{"formula": "Sr5InGa5", "sg": "P-6m2", "case": "La substituting for Sr (5-fold site), 1 in 15", "xc": "r2SCAN+D3(BJ)+SOC", "density of states within about 0.4 eV of the Fermi level [states/eV per atom]": 0.470}
{"formula": "Al₂ZnCu₂ (100) surface", "sg": "Pmmn", "case": "t_film = 6.1 Å", "xc": "r2SCAN", "density of states within about 0.2 eV of the Fermi level [states/eV per atom]": 0.336}